formula & symmetry & case & functional & remark & result \\
\hline
Rh(NH3) → Rh + NH3 (gas phase) & - & - & PBE0-D3(BJ)//ωB97X-D3(BJ) & not checked against measurements; a ground state's spin is unsure; an atom's spin-orbit lowering may be too small & 0 K bond dissociation energy 0.76 eV \\
amorphous InGaZnO4 (cooled at 3 K/ps) & - & O atom (neighbours Ga at 1.89 Å (which has 4 O), Zn at 1.96 Å (4 O), Zn at 2.02 Å (4 O), Ga at 2.09 Å (3 O); 3.23 Å from the defect) at an O vacancy holding one H (charge -1; as H on metal; the missing O was bonded to 2 Ga and 1 Zn; nearest metals Ga at 1.6 Å, Zn at 1.7 Å, Ga at 2.1 Å, Ga at 3.1 Å and Zn at 3.5 Å) & LAK ΔSCF on r²SCAN geometries & not checked against measurements; a learned potential made the glass; it may ionize in a larger cell; metals trap two of the electrons, and in HSE06 such forms are almost never as stable as charge +1; without the cell's charged background, about 0.2 eV higher per unit of positive charge & O 1s core-level shift (CLS) from the mean O binding energy in the pristine film 0.41 eV \\
Ru(0001) (clean surface) & - & surface Ru atom (bonded to 9 Ru, and to Mo of the adsorbate; 0.1 Å below the adsorbate-free surface's top heavy atom) beside intact adsorbed MoCl5, coverage 0.99 per nm² & r²SCAN+rVV10 & - & shortest Ru–Ru bond 2.53 Å; Ru-Ru bond length (max) 2.74 Å; bond length between surface Ru and adsorbate Mo 2.47 Å \\
Si–H oxidation in SiH(SiH3)2–H (Si cluster model) by H2SO5(aq) & - & 3 further explicit waters, etchant at 1 mol/L, its parts already together, one-step oxidation & PBE0-D3(BJ)/SMD//B3LYP-D4 & this method missed its lab check & Gibbs free energy of association of the separated reactants into the reactant complex at 25 °C 33.0 kJ mol⁻¹; Gibbs energy of the transition state relative to the separated reactants (Si-O forms, H-O forms, Si-H breaks, O-O breaks and H transfer, 25 °C) 113.6 kJ/mol; product-complex free energy at 25 °C, referenced to the free reactants -394.5 kJ mol⁻¹ \\
phosphosilicate glass (P/Si molar ratio 0.125, simulated as Si32P4O74) & - & one CO2 molecule, at one cell's lowest site, centred 2.64 Å from the nearest atom of the undisturbed glass, closest contact C to O 2.68 Å & PBE0-D3(BJ) on r²SCAN+rVV10 geometries & not checked against measurements; the glass is a bond-switching model & energy of solution from the gas phase (negative if energetically favourable) -0.40 eV \\
one Bi atom adsorbed on bare NiSi(010) (Pnma, b < a and b < c) & - & including any reaction with the surface & r²SCAN+rVV10 & this method missed its lab check; may include a change of the surface itself; it reacts with the surface, and a lower structure may well be missing; the thin slab distorts; the surface is metastable, as it has a lower form & adatom binding energy E_b, free-atom reference (positive = bound) 3.47 eV \\
monoclinic (P21/c) ZrO2 with La on 6.25% of the cation sites and Nb on 6.25% of the cation sites & - & clamped to the polar phase's (001) plane at 0% biaxial strain, in its own lowest orientation, one quasi-random Zr28La2Nb2O64 cell & r²SCAN+rVV10 & - & effective number of nearest neighbors of O 3.3; average bond length l_av of O 2.141 Å \\
C & Fd-3m, no. 227 & substitutional chlorine dopant (Cl_C), charge -2, spin 1/2, about Cs symmetry, nucleus: C with 4 C at 1.53 to 1.55 Å, 2.34 Å from the atom with the most spin, mean of 2 alike & DD-PBE0 on HSE06 geometries & - & isotropic HFCC for ¹³C 36.6 MHz; anisotropic ¹³C HFC A_aniso (A∥ = A_iso + 2A_aniso) 2.47 MHz; site spin magnetisation (Voronoi-cell integration) 0.028 electrons \\
GaN in the flat-layer P6_3/mmc-type hexagonal structure (planarity imposed), 25% of cation sites occupied by Gd & - & stress-free, one quasi-random Ga36Gd12N48 cell & r²SCAN+rVV10 & not checked against measurements & a-axis length 3.484 Å; unit-cell parameter c 4.843 Å \\
cleavage of the Si–H bond in SiH2(SiH3)-H (Si cluster model) by aqueous HF2⁻ & - & 3 further explicit waters, etchant at 1 mol/L, associative path & B3LYP-D4/C-PCM & this method missed its lab check & Gibbs free energy increase at 25 °C between the two points that define the ωB97M-V barrier 89.9 kJ mol⁻¹ \\
AlAs & F-43m, no. 216 & perfect 0° (screw) dislocation, Burgers vector 1/2⟨110⟩, line along ⟨110⟩, core structure: glide set, reconstructed with a double period, dipole array with cores 20 Å apart & r2SCAN & the same calculation in HSE06 missed its lab check & energy of the highest occupied state above the bulk valence band maximum, for a bulk band gap of 1.81 eV 0.23 eV; lowest unoccupied level relative to the bulk VBM (bulk band gap 1.81 eV) 1.44 eV \\
dimer-reconstructed Si(100)-(2×1) surface with each dimer atom capped by one Cl & - & etch step (*Si)2(*SiCl)GeCl + Cl(g) → Ge-Cl-Si, with the radical bridging the two atoms whose bond has parted (Cl• breaking the Ge-Si dimer bond, from the Ge side; Ge in place of the reacting Si atom), 1.18 nm² cell & r²SCAN+rVV10 & its electronic state is in doubt; other bonds change too; without the halogen atom's spin-orbit coupling & ZPVE correction to ΔE_rxn (product relative to separated reactants) 0.04 eV \\
Ir & Fm-3m, no. 225 & suspended (111)-oriented film, 1.78 nm in thickness,, 8 atomic layers, with 7.8 O atoms/nm² adsorbed in an ordered layer on the top face & r2SCAN & - & DOS at E_F per conductor atom 1.04 states/(eV atom) \\
gas-phase dissociation CuCl(vtms) → CuCl + SiMe3(vinyl) & - & vtms: vinyltrimethylsilane & r²SCAN-D4//ωB97X-D3(BJ) & not checked against measurements & 0 K bond dissociation energy 2.22 eV \\
tellurium-doped tetragonal-phase HfO2 (P42/nmc), doping level 12.5% of cation sites & - & stress-free, one quasi-random Hf28Te4O64 cell & HSE06 on r²SCAN+rVV10 geometries & the same calculation in r2SCAN+rVV10 missed its lab check; the tetragonal cell is distorted, and is tetragonal only on average & energy above the polar orthorhombic phase (Pca2_1) 58.1 meV per formula unit \\
amorphous SiO2 with a methylated surface, used as a model of SiOCH, having 2.8 Si-CH3 and 1.4 OH per square nanometer & - & p-toluidine adsorbed, 1.45 nm² cell & transition-state theory on HSE06-D3(BJ)//r²SCAN+rVV10 & not checked against measurements; one patch of a glass that a learned potential made; the slab may have a lower form & Arrhenius parameter E_a of molecular desorption at 250 °C 1.05 eV; log10 of the first-order rate constant for molecular desorption in s⁻¹ at 150 °C 5.9; log10 of the first-order rate constant for molecular desorption in s⁻¹ at 250 °C 8.3; log10 of the first-order rate constant for molecular desorption in s⁻¹ at 350 °C 9.9; log10 of the first-order rate constant for molecular desorption in s⁻¹ at 450 °C 11.0 \\